Calculated properties

With DD-RSH-CAM, we obtain for Ce-site Pb in ceria (CeO₂) (Fm3̄m) a Pb–O nearest-neighbour bond length for charge +4 of 2.12 Å, a displacement of Pb from the lattice site in charge state +4 of 0.50 Å, a Pb–O nearest-neighbour bond length for charge +3 of 2.12 Å, a displacement of Pb from the lattice site in charge state +3 of 0.45 Å, a Pb–O nearest-neighbour bond length for charge +2 of 2.14 Å and a displacement of Pb from the lattice site in charge state +2 of 0.35 Å.